First-principles data

InGaZnO4 (amorphous, quench rate = 3 K/ps), 12 O atoms (those within 4 Å of the defect) at an O vacancy (charge +2; the missing O was bonded to 1 In, 1 Ga and 2 Zn; nearest metals Zn at 2.1 Å, Zn at 2.2 Å, Ga at 2.2 Å, In at 2.3 Å and Ga at 2.9 Å) by r2SCAN meta-GGA (remark: not checked against measurements; a learned potential made the glass; without the cell's charged background, about 0.2 eV higher per unit of positive charge) => initial-state ⟨E_B(defect) − E_B(no defect)⟩ for the O 1s level of the same atoms 0.16 eV